DFT results

Q: What does HSE06 give for an O-for-As substitution (OAs) in As1 Cd1 Ge1 P1 in Cc (remark: further charges may be stable)?
A: The transition level above valence band (+1/-1) is 0.73 eV and the transition level below conduction band (+1/-1) is 0.30 eV.

Q: What does HSE06 give for a F-for-O substitution (FO) in O3 Sr1 in Aea2 (at (0.12, 0.14, 0.62) on the 8b Wyckoff position) (remark: further charges may be stable)?
A: The transition level above valence band (0/-1) is 1.16 eV and the transition level below conduction band (0/-1) is 3.32 eV.

Task: estimate the r²SCAN with HSE06 band edges result for C on P's site in AlGeP in P3m1 (site 1c at 2/3 1/3 0.41).
Answer: transition level above valence band (0/-1) 0.04 eV and transition level below conduction band (0/-1) 1.25 eV

Task: estimate the HSE06 result for antisite Cl on the O sublattice (ClO) in Cl1 O1 Sc1 in Pmmn (remark: further charges may be stable).
Answer: transition level above valence band (+1/0) 4.48 eV, transition level below conduction band (+1/0) 1.52 eV, transition level above valence band (0/-1) 4.68 eV and transition level below conduction band (0/-1) 1.32 eV

Q: What does r²SCAN+rVV10 with HSE06 band edges give for an In-for-Cd substitution (InCd) in ordered CdSe0.25S0.75 in R3m (Wyckoff site 3a, x = 0, y = 0, z = 0)?
A: The transition level above valence band (+1/0) is 1.69 eV and the transition level below conduction band (+1/0) is 0.02 eV.

Task: estimate the HSE06 result for a Mg-for-Ga substitution (MgGa) in ordered In0.125Ga0.875As in F-43m (at (0.5, 0.5, 0.5) on the 4b Wyckoff position).
Answer: transition level above valence band (0/-1) 0.03 eV and transition level below conduction band (0/-1) 1.02 eV

Task: estimate the r²SCAN with HSE06 band edges result for the Mo vacancy (VMo) in tetragonal Sr2ZnMoO6.
Answer: transition level above valence band (+4/+3) 0.84 eV, transition level below conduction band (+4/+3) 2.80 eV, transition level above valence band (-2/-6) 2.28 eV and transition level below conduction band (-2/-6) 1.37 eV

Q: What does r²SCAN with HSE06 band edges give for O vacancy in anorthite (CaAl2Si2O8) in P-1 (site 2i at 0.01 0.07 0.33) (remark: further charges may be stable)?
A: The transition level above valence band (+2/0) is 2.86 eV and the transition level below conduction band (+2/0) is 3.86 eV.

Q: What does r²SCAN with HSE06 band edges give for a H interstitial (H_i) in Ba2 O3 Sr1 in Immm?
A: The transition level above valence band (+1/-1) is 2.78 eV and the transition level below conduction band (+1/-1) is 0.77 eV.

Q: What does r²SCAN+rVV10 with HSE06 band edges give for the Te vacancy (VTe) in Al1 Cu1 Hg2 Te4 in Pmn21 (Wyckoff site 2a, x = 0, y = 0.14, z = 0.65)?
A: The transition level above valence band (0/-2) is 0.67 eV and the transition level below conduction band (0/-2) is 0.34 eV.

Task: estimate the r²SCAN with HSE06 band edges result for the Si self-interstitial (Si_i) in Mg2 O4 Si1 in Fd-3m (remark: further charges may be stable).
Answer: transition level above valence band (+4/+2) 3.02 eV, transition level below conduction band (+4/+2) 3.97 eV, transition level above valence band (+2/+1) 4.25 eV, transition level below conduction band (+2/+1) 2.73 eV, transition level above valence band (+1/0) 5.07 eV and transition level below conduction band (+1/0) 1.92 eV

Q: What does PBE0 give for the Ca–vacancy complex (CaGa–VO) in monoclinic Ga2O3?
A: The transition level above valence band (+3/+2) is 0.68 eV, the transition level above valence band (+2/+1) is 0.75 eV and the transition level above valence band (+1/-1) is 3.40 eV.

Task: estimate the HSE06 result for a Li-for-Cd substitution (LiCd) in wurtz-stannite Ag2CdGeS4.
Answer: transition level above valence band (0/-1) 0.11 eV and transition level below conduction band (0/-1) 1.65 eV

Task: estimate the r²SCAN with HSE06 band edges result for the O self-interstitial (O_i) in B1 Ba2 Br1 O3 in P-3m1 (remark: further charges may be stable).
Answer: transition level above valence band (0/-1) 1.91 eV, transition level below conduction band (0/-1) 2.98 eV, transition level above valence band (-1/-2) 2.24 eV and transition level below conduction band (-1/-2) 2.64 eV

Task: estimate the HSE06 result for a Dy-for-Rb substitution (DyRb) in B3 O8 Rb2 Sb1 in P21/c (crystallographic site 4e, x/a = 0.21, y/b = 0.1, z/c = 0.42) (remark: further charges may be stable; 4f levels left out).
Answer: transition level above valence band (+2/0) 2.94 eV and transition level below conduction band (+2/0) 2.73 eV

Q: What does HSE06 give for a Ti-for-Al substitution (TiAl) in Al2 S3 in I41/amd (16h site at (0, 0.02, 0.67))?
A: The transition level above valence band (+1/0) is 0.89 eV, the transition level below conduction band (+1/0) is 1.69 eV, the transition level above valence band (0/-1) is 2.44 eV and the transition level below conduction band (0/-1) is 0.15 eV.